Computed values

| Compound | Symmetry | Functional | Wavenumber of the lowest-lying optical phonon at the Brillouin zone centre (negative if imaginary) [cm-1] |
|---|---|---|---|
| KLiO | No. 139 | r2SCAN meta-GGA | 60.88 |